Q: What does r2SCAN+rVV10 give for a free-standing (001) film of 6 cation layers cut from monoclinic (P21/c) Hf0.5Zr0.5O2 (Hf and Zr in alternate planes, 2×1 cell, bare, doped with 2 Y for Hf and 1 O vacancy per 53 Å² cell, dopants in the middle layers) (remark: not checked against measurements)?
A: The average effective coordination number (ECN) of yttrium atoms is 6.8, the ⟨d_bond⟩ of Y is 2.280 angstrom, the average atoms-in-molecules (AIM) charge on yttrium is 2.25 e, the Y–Y nearest-neighbour separation is 5.07 angstrom, the smallest separation between yttrium and a vacant oxygen site is 2.03 angstrom and the avg. bond-vector change (far from dopants) is 0.11 angstrom.